| Formula | Space group | Case | Theory | Remark | Result |
|---|---|---|---|---|---|
| amorphous In-Ga-Zn-O (In:Ga:Zn = 1:4:1) | - | In atom (bonded to 6 O; 2.77 Å from the defect) at an O vacancy with one H 2.6 Å away (charge -1; as H on metal; the missing O was bonded to 1 In and 2 Ga; the metals nearest to the vacant site are Ga at 1.4 Å, In at 1.9 Å, Ga at 2.1 Å, Zn at 3.1 Å and Ga at 3.4 Å) | LAK on r2SCAN geometries | such values missed their lab check, which had only other elements; a learned potential made the glass; metals trap two of the electrons, and in HSE06 such forms are almost never as stable as charge +1 | indium-115 quadrupolar coupling C_Q 168 MHz |
| cubic SrTiO$_3$ (Pm-3m) with H/(H+O) = 2.08% (1.0×10²¹ cm⁻³) | - | periodic neutral impurities, r2SCAN lattice of the undoped host, spin-orbit coupling neglected | DFT (r2SCAN) | not checked against measurements | ΔE$_{VBM}$ (doped minus undoped, host cores aligned) -0.066 eV; spectral weight P$_{Km}$(k) of the valence band edge state 94 %; VBM weight on H 0.0 %; doping-induced conduction band edge shift (aligned at the host cores) 0.085 eV; CBM spectral weight 99 %; H character of the CBM 0.0 % |
| (0001) surface of ruthenium with every fcc hollow occupied by one hydrogen atom | - | Si atom (bonded to 3 H, and to 3 Ru of the surface) of intact adsorbed SiH2, adsorbate coverage of 0.99 per nm² | r2SCAN on r2SCAN+rVV10 geometries | a bond of the surface opens | atoms-in-molecules (AIM) charge on Si in the ground state 1.98 e; net Bader charge of the core-ionized silicon atom, core-hole charge included 0.92 e; adsorbate Bader electron gain in the core-hole state (overstates charge transfer) 1.15 |
| non-crystalline In-Zn oxide of metal composition In:Zn = 2:1 | - | O atom (bonded to 3 In and 1 Zn; 3.75 Å from the defect) at interstitial H (charge -1; as a hydroxyl; nearest metals In at 2.4 Å, In at 2.7 Å, In at 2.7 Å, In at 2.8 Å and Zn at 2.8 Å) | HSE06 on r2SCAN geometries | such values missed their lab check; a learned potential made the glass; the structure isn't a minimum in HSE06; it may ionize in a larger cell; metals trap two of the electrons, and in HSE06 such forms are almost never as stable as charge +1 | oxygen-17 quadrupolar coupling C_Q 1.68 MHz |
| monoclinic zirconium oxide | - | Al$_{\mathrm{Zr}}$-F$_{\mathrm{O}}$ pair, charge +1, spin 1/2, on the O site with 3 Zr at a mean 2.09 Å, about C1 symmetry, nucleus: O with 1 Al at 1.93 Å and 3 Zr at 2.24 to 2.77 Å, 2.38 Å from the atom with the most spin | hybrid DFT (HSE06) | a lower, rearranged state exists | p-orbital spin population in the atom's PAW sphere 0.173 electrons |
| alpha-quartz silicon dioxide | P3$_2$21, No. 154 | S$_{\mathrm{O}}$-V$_{\mathrm{Si}}$ pair, charge +1, spin 1/2, about C1 symmetry, nucleus: O with 2 Si at 1.61 to 1.62 Å, 3.5 Å from the atom with the most spin | DD-PBE0 on HSE06 geometries | this charge is never the stable one | ¹⁷O isotropic hyperfine coupling constant -5.91 MHz; ¹⁷O anisotropic hfi parameter (A∥ − a)/2 -0.88 MHz; C$_Q$(¹⁷O) -5.54 MHz; local spin population from Voronoi analysis 0.012 electrons |
| Ir(Me-amd)(CO)2 adsorbed on Ir(111) precovered with 15.5 Zn per nm² | - | 1.61 nm² cell, Me-amd: N,N'-dimethylacetamidinate | optB88-vdW//rev-vdW-DF2 | the same calculation in rev-vdW-DF2 missed its lab check on clean surfaces | adsorption energy (negative values indicate binding) -1.42 eV; adsorption energy relative to that on the clean surface (positive = destabilized) 1.94 eV |
| non-crystalline Ga-Zn oxide of metal composition Ga:Zn = 1:5 | - | O atom (neighbours Zn at 1.91 Å (which has 4 O), Zn at 1.99 Å (4 O), Zn at 2.02 Å (4 O), Zn at 2.49 Å (5 O)), quenched, defect-free, sample ID 7 | HSE06 ΔSCF on r2SCAN geometries | not checked against measurements; a learned potential made the glass | O 1s chemical shift in binding energy, referenced to the average of all O sites in the defect-free film -0.32 eV |
| ordered Hf$_{0.5}$Zr$_{0.5}$O$_2$ | Pc, No. 7 | Sc$_{\mathrm{Hf}}$-Y$_{\mathrm{Hf}}$ pair, polar orthorhombic phase, Hf and Zr in alternate (001) planes, charge 0, atom: Sc with 7 O at 2.09 to 2.44 Å, part of the defect | r2SCAN ΔSCF | such values missed their lab check, which had only other elements | Sc 2p binding energy minus that of scandium substituting for hafnium in charge state -1 0.09 eV; initial-state contribution to the Sc 2p core-level shift relative to substitutional Sc on the Hf site in charge state -1 0.05 eV; Sc 2p XPS shift due to final-state effects (referenced to scandium substituting for hafnium in the -1 charge state) 0.04 eV |
| rhodium silicide | Pnma, No. 62 | single additional Cl atom, in a Si site, the original Si pushed off it | DFT (r2SCAN) | may depend on the cell's size | relaxation volume in a 192-site supercell 20.7 Å³; shortest defect–Rh distance 2.26 Å; Q$_{Bader}$(Cl), defect atom -0.45 e |
| zinc-blende GaSb | F-43m | vacancy of Sb next to interstitial H, charge +2, C3v symmetry, local vibrational mode: the 2nd highest of 2, a bend or wag of H across its bond to Ga, 2-fold degenerate | DFT (r2SCAN) | - | change in harmonic wavenumber upon deuteration at the defect's H site -140.4 cm⁻¹; ν(H)/ν(D) (harmonic, H → D at the defect) 1.399 |
| non-crystalline In-Ga oxide of metal composition In:Ga = 1:2 | - | O atom (bonded to 2 In and 1 Ga; to 2 In and 2 Ga without the defect; 2.19 Å from the defect) at an O vacancy (charge +2; the missing O was bonded to 1 In and 2 Ga; nearest metals Ga at 2.0 Å, Ga at 2.1 Å, In at 2.2 Å, Ga at 3.3 Å and Ga at 3.5 Å) | HSE06 on r2SCAN geometries | such values missed their lab check; a learned potential made the glass | oxygen-17 quadrupolar coupling C_Q 5.67 MHz |
| reaction Hf(CH3)2Cp2* + H* → Hf(CH3)2(Cp)* + CpH* on Hf/N-terminated HfN(100) | - | - | rev-vdW-DF2 | this method missed its lab check; an adsorbed state has a lower form, perhaps behind a barrier; the saddle is only one stage's, and another may be higher; a lower minimum lies just before the saddle; DFT didn't follow the whole path | activation energy relative to the separately adsorbed reactants 1.33 eV |
| bilayer of H-MoSeTe (Se-Mo-Te from the bottom) in AbA CbC stacking | - | anion positions in capital letters, lowest atomic plane first | optB86b-vdW | not checked against measurements; sensitive to the choice of valence shells | total energy referenced to the AbA BaB-stacked structure 30.61 meV per unit cell; interlayer spacing d (between the facing atomic planes) 3.409 Å |
| SiH$_2$Cl$_2$ on the bare (001) surface of anatase TiO$_2$ | - | intact molecule, surface coverage 0.78 nm^-2 | RPBE-D3//r2SCAN+rVV10 | not checked against measurements; partly dissociated, with a bond stretched by over 18%; the real surface's reconstruction is left out; the surface is metastable, as it has a lower form; at best metastable, as a reacted form is lower in r2SCAN+rVV10 | E$_{ads}$ (negative for stable adsorption) -1.42 eV |
| Al(CH$_3$CH(CH$_2$)CH$_3$)F(ads) → Al(CH$_3$CH(CH$_2$)CH$_3$)(ads) + F(ads) on D0₂₃ ZrAl$_3$(110) (Al-terminated) | - | - | harmonic transition-state theory on optB88-vdW//rev-vdW-DF2 | the same calculation in rev-vdW-DF2 missed its lab check on barriers | log10(k$_1$/s⁻¹), forward step, T = 200 °C 8.8; log10(k$_1$/s⁻¹), forward step, T = 300 °C 9.5; log10(k$_1$/s⁻¹), forward step, T = 400 °C 10.1; log10 of the reverse rate coefficient in s⁻¹ per surface site at 300 °C, for unit coverages of the reacting species 11.4 |
| amorphous In-Zn oxide (In:Zn = 1:2) | - | O atom (bonded to 2 In and 2 Zn at 1.96 to 2.23 Å), defect-free, quenched sample 4 | DFT (r2SCAN) | such values missed their lab check; a learned potential made the glass | oxygen-17 quadrupolar coupling C_Q -2.38 MHz; EFG asymmetry parameter η 0.81 |
| wurtzite BeO | P63mc | F on O's site next to Li on Be's site, in its lowest form at each charge | DD-r2SCAN | not checked against measurements | (0/+) charge transition level above the VBM 1.32 eV; linear pressure coefficient of ε(+1/0) − E$_{VBM}$ -10 meV/GPa; linear pressure coefficient of E$_{CBM}$ − ε(+1/0) 61 meV/GPa |
| Si-O bond breaking by OH⁻ in the water-solvated Si(CH$_3$)(OH)$_2$-OSiH$_3$ cluster model of a low-permittivity organosilicate | - | 6 added explicit waters, c(etchant) = 1 mol/L, along the associative path | PBE0-D3(BJ)/SMD//B3LYP-D4 | this method missed its lab check | ΔG‡ at 25 °C (maximum rise in G from the reactants or any prior minimum) 67.2 kJ mol⁻¹; common logarithm of the transition-state theory (TST) rate per bond per second in 1 molar etchant at 25 °C 1.0 |
| bcc tantalum metal | - | point defect Sn$_{\mathrm{Ta}}$ | RPBE | the same calculation in PBEsol missed its lab check | defect relaxation volume 3.3 Å³; strain derivative of the formation energy under tensile biaxial strain in the (110) plane -38 meV/%; dE_f/dε (uniaxial stress ∥ [100], tensile ε > 0) -9 meV/% |
| β2(2×4) InAs (001) slab with an otherwise bare surface | - | reaction H2(g) + CH3* → H* + CH4(g) (exchange with a surface group; the molecule's H atom bonds to the surface group's C atom, and the rest of the molecule stays on the surface) at a surface In atom at the trench's edge, adjacent As-H group, surface supercell of 2.96 nm² | HSE06-D3(BJ)//r2SCAN+rVV10 | not checked against measurements | activation barrier relative to the adsorbed state 1.43 eV; energy of the transition state above the separated reactants 1.30 eV; reverse activation energy from the adsorbed products 1.52 eV; overall energy barrier including desorption (largest rise from any state to a later one) 1.43 eV |
| Si-site Ti at the coincidence heterointerface of CoSi$_2$(111) (Si termination) with Ru(0001) | - | interface of 7:13 surface cells, lattices rotated 5.2° relative to each other, Ru strain components 2% and 2%, one Si atom per 0.86 nm² replaced by the solute at 1.0 Å from the interface | DFT (r2SCAN) | not checked against measurements; an idealized interface, with no sites tried inside the Ru | segregation energy E$_{seg}$ (zero: solute substituting in bulk CoSi$_2$, negative: bound) 0.61 eV |
| bilayer of GaSe-type Ga2SSe (S-Ga-Ga-Se from the bottom) on H-MoTe2 in AbA CbbC stacking | - | stacking order: bottom → top, anions: uppercase, in-plane lattices: strained to match | r2SCAN+rVV10 | not checked against measurements | energy relative to AbA BaaB stacking 11.16 meV per unit cell; interlayer spacing d (between the facing atomic planes) 3.425 Å; electrostatic potential of the top vacuum region relative to the bottom one 253.6 mV; rigid-layer shear mode frequency 12.3 cm⁻¹; rigid-layer breathing mode frequency 23.4 cm⁻¹; interlayer charge transfer (electrons moved from the lower to the upper layer) -0.53 ×10¹² cm⁻² |
| (0001)-oriented beta-Si$_3$N$_4$ with surface concentrations of 6.0 NH$_2$/nm2 and 6.0 NH/nm2 | - | reaction N-Zr(C5H5)(NMe2)2* + NH3 + NH3 → N-Zr(C5H5)(NH2)(NMe2)* + HNMe2 + NH3 (co-reactant's ligand exchange; following N-H* + ZrCp(NMe2)3 → N-Zr(C5H5)(NMe2)2* + HNMe2; the grafted Zr is bonded to one NH of the surface), simulation cell of area 1.50 nm² | r2SCAN+rVV10 | - | top of the slab's occupied states referenced to vacuum before the step -4.34 eV; lowest unoccupied orbital energy of the unreacted slab on the vacuum scale -0.77 eV; Δμ$_z$ per cell at the TS relative to the surface before reaction (z along the outward normal) -0.28 e Å; Hirshfeld charge Q$_{Hirsh}$ (reacting Zr, TS) 0.94 e |